{"formula": "Sc3GaN4", "sg": "C2/m", "case": "Sn substituting for Ga, 1 in 4", "xc": "SevenNet-l3i5 (machine-learned potential)", "substitution energy [eV]": 0.82}
{"formula": "GaAl4P2As3", "sg": "Imm2", "case": "(100) surface, 7.9 Å film", "xc": "HSE12", "computed band gap [eV]": 2.09}
{"formula": "Mg2ZnN2", "sg": "No. 139", "case": "(100) surface, 4.7 Å slab", "xc": "HISS", "work function [eV]": 3.86}
{"formula": "KSnH", "sg": "P-1", "case": "In substituting for Sn, 1 in 12", "xc": "r²SCAN+D3(BJ)", "net spin moment of the cell [μB]": 1, "largest spin moment on one atom [μB]": 0.018}
{"formula": "CaPd12", "sg": "No. 191", "xc": "r2SCAN meta-GGA", "density of states within about 0.4 eV of the Fermi level [states/eV per atom]": 1.307}
{"formula": "Pt3Ag2Cu2", "sg": "No. 12", "xc": "PET-OMAD-S (machine-learned potential)", "volume [Å³/atom]": 14.4}
{"formula": "Ti2Pt2NiCuAl2", "sg": "P-4m2", "case": "Zn substituting for Cu, 1 in 4", "xc": "r²SCAN+rVV10", "remark": "doubtful: it includes the strain energy of another functional's geometry", "substitution energy [eV]": 0.13}
{"formula": "Ca11LaAg8Ga4", "sg": "No. 139", "xc": "DFT (PBEsol)", "density of states within about 0.4 eV of the Fermi level [states/eV per atom]": 0.666}
{"formula": "indium monoxide", "sg": "No. 139", "xc": "r2SCAN meta-GGA", "volume [Å³/atom]": 18.3}
{"formula": "Au6CuIn3", "sg": "No. 148", "case": "substitutional Pd on the Au site (next to 5 Au, 1 Cu and 5 In), 1 of 24 replaced", "xc": "BEEF-vdW", "density of states within about 0.4 eV of the Fermi level [states/eV per atom]": 0.316}
{"formula": "thortveitite (scandium disilicate)", "case": "substitutional Rh on the Sc site, 1 of 8 replaced", "xc": "HSE06 hybrid DFT", "remark": "doubtful: it includes the strain energy of another functional's geometry", "substitution energy [eV]": 8.21}
{"formula": "lithium orthoniobate", "sg": "No. 139", "case": "(100) surface, 6.1 Å slab", "xc": "HSE06 hybrid DFT", "ionization energy [eV]": 7.08}
{"formula": "Cs2LiFeCl6", "case": "film with its surfaces parallel to the (110) planes, ~14 Å thick, outermost Cl replaced by Br", "xc": "HSE06 hybrid DFT", "largest spin moment on one atom [μB]": 4.169}
{"formula": "Cd5OS4", "sg": "No. 119", "case": "(100) surface, 8.1 Å slab", "xc": "DFT (PBEsol)", "remark": "doubtful: the cells may differ in a second way, such as a distortion that only some of them made, so their differences needn't come from the stated change", "surface energy [J/m2]": 0.45}
{"formula": "D019 WIr3", "sg": "P63/mmc", "case": "Lu substituting for W, 1 in 6", "xc": "HISS", "density of states within about 0.4 eV of the Fermi level [states/eV per atom]": 0.323}
{"formula": "Li2UBr6", "sg": "No. 163", "case": "ultrathin sheet, 1L", "xc": "HISS", "remark": "not the ground state", "mean electron mass [m_e]": 4.69}